a-InZnO (In:Zn = 1:5), O atom (bonded to 4 Zn; 3.03 Å from the defect) at an O vacancy with one H 2.2 Å away (charge -1; as H on metal; the missing O was bonded to 4 Zn; the metals nearest to the vacant site are Zn at 1.6 Å, Zn at 1.6 Å, Zn at 1.9 Å, Zn at 2.3 Å and Zn at 3.4 Å)
functional: r²SCAN
remark: not checked against measurements; a learned potential made the glass; it may ionize in a larger cell; metals trap two of the electrons, and in HSE06 such forms are almost never as stable as charge +1; without the cell's charged background, about 0.2 eV higher per unit of positive charge; with the core hole its sign may differ
ΔEB(O 1s, initial state) with respect to the pristine-film O average: -0.82 eV
initial-state O 1s core-level binding energy shift relative to the same atom in the defect-free structure: -0.19 eV